Simulation summary

compound & symmetry & system & method & computed band gap [eV] \\
\hline
WSeO6 & P312 & - & HSE06 & 2.80 \\
TiNa$_{2}$O$_{3}$ & - & thin (001)-oriented layer, approximately 8 Å thick, with K on the outermost Na sites & HSEsol & 4.46 \\
AlB5N6 & C2 & (100) surface, 4.0 Å film & HSE06 & 1.48 \\
(100) ordered Ba$_{0.5}$Ca$_{0.5}$Te$_{2}$ surface & P4/nbm, #125 & thickness t = 6.9 Å & PBEsol & 1.20 \\
SrAu5Zn & I-4m2 & - & HSE06 & 0.00 \\
(100) SnZn$_{5}$Ca$_{6}$ surface & Immm, #71 & thickness t = 7.7 Å & r²SCAN & 0.00 \\
Sr4Te3 & R-3m & (11-20) surface, 11.5 Å film & r²SCAN & 0.00 \\
(100) Pd$_{8}$Ta surface & I4/mmm, #139 & thickness t = 4.1 Å & HSE06 & 0.00 \\